First-principles data

* amorphous HfO2 with 6.7 OH/nm², reaction Hf(NEtMe)4 → Hf(NEtMe)3* + NEtMe* (Hf(NEtMe)4 = tetrakis(ethylmethylamido)hafnium), 1.19 nm² cell: HSE06-D3(BJ)//r2SCAN+rVV10 (remark: r2SCAN+rVV10 missed its lab check on barriers; crowded by its periodic images; includes a rearrangement of the surface; one patch of a glass that a learned potential made) activation barrier (from the adsorbed state) 1.30 eV
* (2×1)-reconstructed Si0.5Ge0.5(100) with each dimer atom capped by one H, reaction Si-H* + MoF6 → Si-MoF5* + HF, 1.22 nm² cell: HSE06-D3(BJ)//r2SCAN+rVV10 (remark: r2SCAN+rVV10 missed its lab check on barriers; a higher saddle may lie on the way; a structure isn't fully relaxed; an electron probably moves on adsorption; its electronic state is in doubt; one random arrangement of the alloy) activation barrier (from the adsorbed state) 0.70 eV
* bare TiN(100) slab, reaction Mo(CO)6 → Mo(CO)5* + CO* at a full inhibitor layer of acetylacetone (enol) (bound by Hacac → C5H7O2* + ½ H2; 3.4 per nm²), 1.78 nm² cell: rev-vdW-DF2//r2SCAN+rVV10 (remark: not checked against measurements; its electronic state is in doubt) activation barrier (from the adsorbed state) 1.76 eV
* bare W(110), reaction C9H13O3Si* + H2O → SiPh(OMe)3 + OH* at a full inhibitor layer of trimethoxy(phenyl)silane (bound by SiPh(OMe)3 → SiC9H13O3* + ½ H2; 1.3 per nm²), 1.48 nm² cell: r2SCAN+rVV10 (remark: this method missed its lab check on layers' densities and losses; a higher saddle may lie on the way; crowded by its periodic images; includes a rearrangement of the surface; some of the layer's molecules broke further as it was packed) activation barrier (from the adsorbed state) 0.87 eV
* amorphous MoO3 with 4.1 OH per nm² (a model of molybdenum's native oxide), carrying the product of Ru(PhEt)(Et-chd) → Ru(PhEt)* + Et-chd, reaction Ru(PhEt)* + H2 → RuH(PhEt·H)*, 1.46 nm² cell: optB88-vdW//r2SCAN+rVV10 (remark: not checked against measurements; a lower path may exist; a structure isn't fully relaxed; an approximate top, which may be no true saddle; includes a rearrangement of the surface; its electronic state is in doubt; one patch of a glass that a learned potential made; the precursor's own reaction is doubtful) activation barrier (from the adsorbed state) 1.16 eV
* Si(110) surface with each topmost Si atom capped by one hydrogen atom, reaction Si-H* + MoOCl4 → Si-(MoOCl4·H)*, 1.25 nm² cell: optB88-vdW//r2SCAN+rVV10 (remark: r2SCAN+rVV10 missed its lab check on barriers; an electron probably moves on adsorption; the path was followed in a higher electronic state) activation barrier (from the adsorbed state) 1.17 eV
* alpha-cristobalite SiO2(101) with 4.9 surface OCH3 sites/nm², reaction Mo(CO)6 → Mo(CO)5* + CO, 1.63 nm² cell: HSE06-D3(BJ)//r2SCAN+rVV10 (remark: r2SCAN+rVV10 missed its lab check on barriers; a lower, reacted state exists) activation barrier (from the adsorbed state) 1.43 eV
* a-Si3N4 surface at coverages of 4.3 nm⁻² for F and 4.3 nm⁻² for NH, reaction Ru(PhEt)(Et-chd) → Ru(PhEt)* + Et-chd (Ru(PhEt)(Et-chd) = (1-ethyl-1,4-cyclohexadiene)(ethylbenzene)ruthenium), 1.16 nm² cell: optB88-vdW//r2SCAN+rVV10 (remark: r2SCAN+rVV10 missed its lab check on barriers; a higher saddle may lie on the way; a lower path may exist; an approximate top, which may be no true saddle; crowded by its periodic images; its edge-sharing tetrahedra may be unusually reactive; one patch of a glass that a learned potential made; the slab has a lower form) activation barrier (from the adsorbed state) 1.95 eV